Calculated properties

Crystal, Space group, System, Method, Remark, Result
α-quartz germanium(IV) oxide, P3121, "pair made of nitrogen substituting for oxygen and nitrogen substituting for oxygen, charge +1, spin 1/2, about C1 symmetry, nucleus: O with 2 Ge at 1.72 to 1.75 Å, 3.66 Å from the atom with the most spin", r2SCAN on HSE06 geometries, -, e²qQ/h for ¹⁷O -7.51 MHz; atomic spin population (Voronoi partitioning) 0.011 electrons
amorphous InGaZnO_x (In/Ga/Zn molar ratio 5/1/3), -, "In atom (bonded to 5 O; 2.87 Å from the defect) at an O vacancy holding two H (charge 0; as two H on metals; the missing O was bonded to 2 In, 1 Ga and 1 Zn; nearest metals Zn at 2.1 Å, Ga at 2.1 Å, In at 2.2 Å, In at 2.3 Å and In at 3.4 Å)", r²SCAN, "such values missed their lab check, which had only other elements; a learned potential made the glass; the sign means little, as η is near 1", ¹¹⁵In nuclear quadrupole coupling constant (C_Q) -222 MHz; asymmetry ηQ of the quadrupole coupling tensor 0.98
interstitial H near the interface of amorphous ZrO2 on amorphous Al2O3, -, "1.4 Å into the amorphous Al2O3 from interface 2, bonded to 1 O at charge +1, bonded to 1 Zr at charge -1", HISS, "one site in one model; includes a wider rearrangement of the stack; the H stays a proton, with its electrons on the stack's own atoms; its depth differs with its charge; the same calculation in HSE06 missed its lab check", U_eff (q = 0) -1.63 eV
an O vacancy with added 2 H near the interface of amorphous HfO2 on amorphous Al2O3, -, 0.1 Å into the amorphous Al2O3 from interface 1, HSE, one site in one model; the passivant doesn't stay bonded at the defect; includes a wider rearrangement of the stack; this method missed its lab check, +4/+2 trap level above the valence band edge of amorphous HfO2 3.21 eV
single Sn atom adsorbed on Ta(110), -, -, RPBE, the same calculation in r2SCAN+rVV10 missed its lab check on metal adatoms, atomic adsorption energy with respect to the isolated atom (negative means binding) -3.636 eV
ferroelectric orthorhombic hafnium(IV) oxide, -, "pair made of carbon substituting for oxygen and a missing oxygen atom, charge +1, spin 1/2, on the O site with 4 Hf at a mean 2.18 Å and the O site with 4 Hf at a mean 2.18 Å, about C1 symmetry, nucleus: Hf with 6 O at 2.06 to 2.34 Å and 1 C at 2.44 Å, 2.44 Å from the atom with the most spin", PBEsol on HSE06 geometries, this charge is never the stable one; the electron may be partly the host's own, atomic spin population (Voronoi partitioning) 0.036 electrons
P63mc phase of AlN incorporating 1.3×10²¹ S atoms per cm³ in place of 2.78% of its N atoms, -, "periodic array of neutral dopants, at the undoped r2SCAN lattice, a competing form, site symmetry 3m", r²SCAN, not checked against measurements, energy relative to the preferred form with site symmetry m 0.53 eV; mean S nearest-neighbour bond length 2.231 Å; d_min(S–NN) 2.225 Å; longest S nearest-neighbor bond length 2.247 Å; S displacement from the substitutional site 0.00 Å; spin magnetic moment per dopant atom 0.93 Bohr magnetons
"hydroxylated wurtzite ZnO(0001), with 5.6 bridging OH per nm²", -, "band of the Zn-O stretch of OH bonded to Zn (one mode per cell) at the reacting site after the step O-H* + HfCl4 → O-HfCl3* + HCl, 1.1 nm² cell", rev-vdW-DF2, such values missed their lab check in r2SCAN+rVV10; the slab has an unscreened polarization field; the product may have lower forms, harm. freq. 457 cm-1
individual In adatom at the Cu(111) B-step with triangular microfacets, -, -, transition-state theory on r2SCAN+rVV10, "this method missed its lab check on barriers; only a scale, as the barrier is under 3 kT", adatom jump rate per path on the terrace at 25 °C 2.2e+11 s⁻¹; adatom jump rate per path on the terrace at 100 °C 2.9e+11 s⁻¹; adatom jump rate per path on the terrace at 250 °C 4e+11 s⁻¹; adatom jump rate per path on the terrace at 400 °C 4.8e+11 s⁻¹
gaseous SbMe2, -, name: dimethylantimony, binary-encounter-Bethe (BEB) theory on G0W0 levels//ωB97X-D3(BJ), not checked against measurements, electron energy at the peak of the ionisation cross section 60 eV
nickel monoaluminide, Pm-3m, "Zn randomly substituted for Al, 11.8 per 100 lattice sites, or 24% of the Al sites", GGA-PBEsol, -, typical nearest-neighbour Zn–Zn separation 2.84 Å; typical interatomic distance from zinc to the closest aluminum atom 2.84 Å; typical interatomic distance from zinc to the closest nickel atom 2.48 Å; typical nearest-neighbour Al–Al separation 2.85 Å; typical interatomic distance from aluminum to the closest nickel atom 2.45 Å; typical nearest-neighbour Ni–Ni separation 2.82 Å
wurtzite gallium mononitride, P63mc, "pair made of manganese substituting for gallium and lithium in an interstitial position, charge 0, spin 5/2, about Cs symmetry, nucleus: Ga with 4 N at 1.90 to 1.96 Å, 3.09 Å from the atom with the most spin, mean of 2 alike", DD-PBE0 on HSE06 geometries, the isotropic part lacks core polarization, isotropic hf interaction constant a of ⁶⁹Ga 11.1 MHz; ⁶⁹Ga anisotropic hyperfine parameter b (A∥ = a + 2b) 0.74 MHz